1. reaction Al(CH3CH(CH2)CH3)2(Cp)* → Al(CH3CH(CH2)CH3)2* + (Cp)* on Al/Cu-terminated η2-CuAl(001) (axes b < c < a): rev-vdW-DF2 Al-C distance in the transition state (breaking bond) 2.74 Å, magnitude of the transition state's imaginary frequency (rigid slab) 25 cm-1, net Bader charge on the adsorbate in the transition state -0.36 e, zero-point correction to the forward barrier 0.03 eV
2. ZrC (space group Fm3̄m), vacancy-mediated Fe diffusion, on the Zr sublattice, in a pair with one Zr vacancy: optB86b-vdW on r2SCAN geometries magnetic moment of Fe (in the lowest state) 1.27 μB
3. clean Au(111) single-crystal surface, ordered monolayer of the alkyne C8H6 (R-C≡CH → RCC* + ½ H2, R = phenyl), molecules packed at 3.43 per nm², 1 to a cell: rev-vdW-DF2 (remark: without the herringbone reconstruction) mean number of bonds to the surface 3 per molecule, mean bond length from the molecule's C to the surface's Au 2.21 Å
4. perovskite CaTiO3 with 1 In for Ti and 1 Ta for Ti in 8 formula units, lowest arrangement found, stress-free, space group P1, pseudocubic axes a ≤ b ≤ c: PBEsol on r2SCAN+rVV10 geometries (remark: not checked against measurements) mean Born effective charge of Ca along a 2.41 e, mean Born effective charge of Ca along b 2.44 e, mean Born effective charge of Ca along c 2.49 e, mean Born effective charge of Ti along a 6.48 e, mean Born effective charge of Ti along b 6.35 e, mean Born effective charge of Ti along c 6.38 e
5. gas-phase ligand exchange WH2Cp2 + Al(C2H5)3 → WH(C2H5)Cp2 + AlH(C2H5)2: PBE0-D3(BJ)//ωB97X-D3(BJ) (remark: not checked against measurements) activation enthalpy at 298 K (from separated reactants, singlet path) 141.9 kJ/mol
6. 1L CuYP₂S₆ (CuInP₂S₆ prototype), homogeneous switching at fixed cell: DFT (r2SCAN) (remark: not checked against measurements) switching barrier 168.33 meV per 10-atom cell
7. Si DB backed by three Si atoms near the Si(001)/HfSiO₄ interface, 0.5 Å into the Si from interface 2, the lower (001) face of Si against HfSiO4, total charge 0, reaction: Si-H → H in one of that atom's back bonds: hybrid DFT (HSE06) (remark: one path at one site in one model; this method missed its lab check) forward barrier 1.67 eV, reverse barrier 0.16 eV, reaction energy (final less initial state) 1.52 eV
8. monoclinic ZrO₂ (space group P2₁/c), La at the Zr position next to La at the Zr position, charge -1, spin 1/2, about C1 symmetry, nucleus: Zr with 7 O at 2.05 to 2.27 Å, 2.18 Å from the atom with the most spin: hybrid DFT (HSE06) (remark: this charge is never the stable one) quadrupole coupling eQVzz/h of ⁹¹Zr 27.8 MHz, field-gradient asymmetry η 0.89, net spin on the atom (in its Voronoi cell) -0.013 electrons, net s spin on the atom (in its PAW sphere) -0.002 electrons, net p spin on the atom (in its PAW sphere) -0.001 electrons, net d spin on the atom (in its PAW sphere) -0.011 electrons
9. β-MoSi2 (space group P6222), I on Si's site: DD-RSH-CAM (remark: an unsure finite-size correction; a charge may not be stable; this method missed its lab check on levels) zero phonon line (electron capture at charge +3) 0.19 eV, relaxation energy (electron capture at charge +3) 0.08 eV
10. GaN, P at the N position next to Ca at the Ga position, charge 0, spin 1/2, about C3v symmetry, nucleus: N with 4 Ga at 1.95 to 1.97 Å, 3.13 Å from the atom with the most spin, mean of 3 alike: PBEsol on HSE06 geometries isotropic ¹⁴N hyperfine coupling a 5.56 MHz, axial ¹⁴N hyperfine coupling b (A∥ = a + 2b) 3.30 MHz, quadrupole coupling eQVzz/h of ¹⁴N 0.45 MHz, net spin on the atom (in its Voronoi cell) 0.064 electrons
11. InAs, vanadium at the In position, neutral defect with 2 unpaired electrons, concentration 1 × 10²⁰ cm⁻³: r2SCAN + T-matrix and Boltzmann transport (remark: this method missed its lab check; leaves out scattering by the defect's spin or reorientation; the host's gap nearly or wholly closes in this functional) lattice thermal conductivity at 300 K (free paths limited by boundaries to 20 nm) 2.91 W/(m K), lattice thermal conductivity at 300 K (free paths limited by boundaries to 100 nm) 6.07 W/(m K), lattice thermal conductivity at 300 K (free paths limited by boundaries to 1000 nm) 12.0 W/(m K)
12. Si dangling bond with threefold C back-bonding near the nitrided SiO₂/4H-SiC interfaces on the polar c-plane faces, 0.7 Å into the 4H-SiC from interface 1, the Si face, (0001), of 4H-SiC against nitrided SiO2, total charge 0, reaction: Si-H + HCl → Si-Cl + H2: r2SCAN + harmonic transition-state theory (remark: one path at one site in one model; the products have a lower arrangement; only H's modes are counted; no tunnelling; not checked against measurements) kinetic isotope effect on the reverse rate, hydrogen over deuterium (at 125 °C) 2.9, kinetic isotope effect on the reverse rate, hydrogen over deuterium (at 400 °C) 2.3
13. loss of SiH₃ from adsorbed Si₃H₈, giving SiH₃SiH₂* and SiH₃*, on Si-terminated CoSi₂(111) already carrying 6.3 CH₂CHCH₂ per nm², surface cell area 1.12 nm²: r2SCAN+rVV10//rev-vdW-DF2 (remark: not checked against measurements; the surface itself rearranges; the layer rearranges into a higher form than its reference, and a lower one may exist; the search may have missed a lower arrangement of the layer) reaction energy (each species adsorbed separately) 1.41 eV
14. amorphous In-Zn mixed oxide with a molar In-to-Zn ratio of 1:5, O atom (bonded to 2 In and 2 Zn; 2.90 Å from the defect) at an O vacancy holding one H (charge +1; as H on metal; the missing O was bonded to 4 Zn; nearest metals Zn at 1.9 Å, Zn at 1.9 Å, Zn at 2.1 Å, Zn at 2.6 Å and Zn at 3.2 Å): DFT (r2SCAN) (remark: such values missed their lab check; a learned potential made the glass) quadrupole coupling C_Q of ¹⁷O -2.35 MHz, field-gradient asymmetry η 0.63
15. single V atom adsorbed on monolayer WSe₂: rev-vdW-DF2 (remark: the same calculation in r2SCAN+rVV10 missed its lab check on barriers) hopping diffusion barrier in the easiest direction 0.570 eV
16. C (space group Fd-3m), Si on C's site next to interstitial C, charge +1, spin 1/2, about Cs symmetry, nucleus: C with 4 C at 1.36 to 1.54 Å, 2.31 Å from the atom with the most spin: r2SCAN on HSE06 geometries (remark: in a test radical the isotropic part was over 25% off the all-electron value) isotropic ¹³C hyperfine coupling a 37.4 MHz, axial ¹³C hyperfine coupling b (A∥ = a + 2b) 3.46 MHz
17. amorphous Ta2O5 with 4.7 OH per nm², etch step *Ta + *OH + HBr(g) → *Ta-Br + H2O(g) (HBr turning OH into H2O), at a site with one Ta that starts bonded to O at 1.86, O at 1.90, O at 1.93, O at 1.97, O at 2.16 and O at 2.17 Å, 1.27 nm² cell: rev-vdW-DF2//r2SCAN+rVV10 (remark: not checked against measurements; a barrierless path may exist; a higher saddle may lie on the way; one patch of a glass that a learned potential made; the saddle covers only a later part of the step; the surface is metastable, as it has a lower form) activation barrier (from the start of the path) 0.39 eV, transition-state energy (relative to the separated reactants) -0.39 eV
18. MoC (space group P6̄m2), vacancy-mediated Zr diffusion, on the Mo sublattice, in a pair with one Mo vacancy: DFT (r2SCAN) (remark: not checked against measurements) solute-vacancy binding energy (positive if they attract) 0.53 eV
19. zircon-type ZrSiO₄, silicon–oxygen divacancy, charge -1, spin 1/2, about C1 symmetry, nucleus: O with 2 Zr at 1.92 to 2.00 Å, 2.6 Å from the atom with the most spin: r2SCAN on HSE06 geometries (remark: this charge is never the stable one) quadrupole coupling eQVzz/h of ¹⁷O 1.68 MHz, net spin on the atom (in its Voronoi cell) 0.027 electrons
20. amorphous In-Ga oxide (In:Ga = 2:1), O atom (bonded to 2 In and 1 Ga; 2.97 Å from the defect) at interstitial H (charge -1; as a hydroxyl; nearest metals In at 2.6 Å, In at 2.8 Å, In at 2.8 Å, In at 2.8 Å and Ga at 2.8 Å): DFT (r2SCAN) (remark: such values missed their lab check; a learned potential made the glass; metals trap two of the electrons, and in HSE06 such forms are almost never as stable as charge +1; includes a lasting rearrangement of the glass; the sign means little, as η is near 1) quadrupole coupling C_Q of ¹⁷O 3.44 MHz, field-gradient asymmetry η 0.92
21. clean (101̄0)-oriented AlN surface, reaction GaCl3(g) → GaCl2* + Cl* (dissociative adsorption; GaCl2 goes to the N atom and Cl to the Al atom) at two top atoms that face each other across a trough (bare Al and bare N), 1.23 nm² surface cell: r2SCAN+rVV10 (remark: other bonds change too) Bader charge of the reacting Al atom at the transition state 2.49 e, Bader charge of the reacting N atom at the transition state -2.23 e, Bader charge of the reacting Ga atom at the transition state 1.63 e, Bader charge of the reacting Cl atom at the transition state -0.85 e
22. V_Ga near the interface of pseudomorphic Al₀.₂₅Ga₀.₇₅N on GaN(0001), 3.5 Å into the Al₀.₂₅Ga₀.₇₅N from interface 2, the N-face (0001̄) of GaN against Al₀.₂₅Ga₀.₇₅N, site bonded to 4 N: hybrid DFT (HSE06) (remark: one site in one model; this method missed its lab check) isotropic N-14 hyperfine coupling of the atom with the most spin (charge state -2) 35.4 MHz
23. the aqueous conversion of [Sn(HPO4)(OH)3(H2O)2]⁻ (octahedral, singlet, ligand bound by 1 phosphoryl O, protonated at phosphoryl O) to [Sn(H2PO4)(OH)4]⁻ (trigonal bipyramidal, singlet, ligand bound by 1 phosphoryl O, protonated at phosphoryl O ×2), balanced by liquid water; ligand, in any protonation state: phosphate: LC-ωPBE-D3(BJ)/SMD//B3LYP-D4 with no outer waters (remark: not checked against measurements) standard Gibbs energy change at 25 °C 2.0 kJ/mol
24. the gas-phase protolysis WCl4I2 + HI → WCl3I3 + HCl: r2SCAN-D4//ωB97X-D3(BJ) (remark: the same calculation in ωB97M-V missed its lab check on transition metals' reaction enthalpies) reaction enthalpy at 298 K 25.8 kJ/mol